DFT results

r2SCAN+U+rVV10 predicts that LuCuO3 (Pnma) has an incompressibility of 161 GPa.

Boltzmann equation in r2SCAN+U gives AlMoO4 (Cmmm) a κC/(κP + κC) at T = 300 K (r2SCAN+U phonon BTE) of 1.92 % and an average phonon linewidth-to-frequency ratio at 300 K from the Boltzmann transport equation with r2SCAN+U of 1.57 %.

DFT-PBEsol predicts that Ba2NbO4 (I4/mmm) has a crystallographic density Dx of 6.52 g/cc, an E_hull (compound itself excluded from the hull) of 5 meV/atom and a total density of states (TDOS) at EF of 0.37 per eV per atom.

DFT-r2SCAN predicts that GeSi2Sn (I-42d) has a crystallographic density Dx of 4.26 g/cc, an E_hull (compound itself excluded from the hull) of 99 meV/atom and a cohesive energy of 4.02 eV per atom.